| Crystal | Symmetry | Theory | Result |
|---|---|---|---|
| hexagonal Hf3Ta2Ge3 | P63/mcm | r²SCAN | shear modulus 69.5 GPa; Young's modulus 183 GPa; Poisson ratio 0.31; density 12.9 g/cm³; hydrostatic bulk modulus 163 GPa; universal anisotropy index 0.99 |
| cubic K5(CN2)3 | Im-3m | r²SCAN | plasma frequency 0.88 eV; rms Fermi velocity 0.79 ×10⁵ m/s; resistivity times mean free path 62.6 ×10⁻¹⁶ Ω m²; spin polarisation of current -100 % |
| triclinic C19H17NS2 | P-1 | r2SCAN + SOC | valence spin splitting 0.00 meV; valence spin splitting coefficient α 0.00 eV Å; conduction spin splitting 0.00 meV; conduction spin splitting coefficient α 0.00 eV Å |
| orthorhombic Sc2Ru3Si5 | Ibam | r²SCAN | volume 15 Å³ per atom |
| triclinic InSnSe3 | P-1 | r2SCAN+rVV10 | mean Bader basin volume (In) 18.1 Å³; mean Bader basin volume (Sn) 20.1 Å³; mean Bader basin volume (Se) 33.1 Å³ |
| monoclinic NaTl3Ga2I6 | C2/m | r2SCAN+rVV10 | energy above hull 74 meV/atom; cohesive energy 2.60 eV/atom; density 5.62 g/cm³; formation energy with spin-orbit coupling -0.634 eV/atom |
| monoclinic NiRh6Zn | C2/m | r²SCAN | quadrupole coupling size (Zn) 0.534 MHz; highest NQR line (Zn) 0.143 MHz |
| cubic ScIr2Al | Fm-3m | r²SCAN | nearest neighbours (Ir–Al) 2.68 Å; nearest neighbours (Sc–Ir) 2.68 Å |
| tetragonal Ca2Ir3PtSi4 | P-4m2 | r²SCAN | states at the Fermi level per eV per atom of its element (Ca 3d) 0.46; states at the Fermi level per eV per atom of its element (Ir 5d) 0.57; states at the Fermi level per eV per atom of its element (Pt 5d) 0.26; states at the Fermi level per eV per atom of its element (Si 3p) 0.49 |
| orthorhombic VMo3P2 | Immm | r²SCAN | nearest neighbours (Mo–P) 2.34 Å; nearest neighbours (V–P) 2.41 Å; nearest neighbours (V–Mo) 2.55 Å |
| Ni2IrPdSi2 | P4mm | r²SCAN | resistivity times mean free path along worst axis 19.1 ×10⁻¹⁶ Ω m² |
| ZnTiTeO6 | P-31c | r2SCAN shifted to the HSE06 gap | refractive index at 589 nm (across c) 2.21; refractive index at 589 nm (along c) 2.04 |